Calculated properties

Formula & Case & Functional & Remark & Total net spin on hafnium atoms [electrons] & Total net spin on oxygen atoms [electrons] \\
\hline
ferroelectric orthorhombic hafnium(IV) oxide & vacancy–vacancy complex (V$_{Hf}$–V$_{O}$), -3 charge state, spin-1/2, at the O site with 3 Hf neighbors at an average distance of 2.10 Å, near-C1 symmetry & PBEsol on HSE06 geometries & the electron may be partly the host's own & 0.62 & 0.38 \\